Simulation summary

* diamond cubic silicon (Fd-3m), Cd_{Si}, charge -1, spin 1/2, about Cs symmetry, nucleus: Si with 4 Si at 2.36 Å, 5.84 Å from the atom with the most spin, mean of 2 alike: PBEsol on HSE06 geometries (remark: sensitive to the k-mesh; the isotropic part lacks core polarization) isotropic ²⁹Si hyperfine parameter A_iso -8.26 MHz, silicon-29 dipolar hyperfine coupling constant (A∥ − A_iso)/2 -1.90 MHz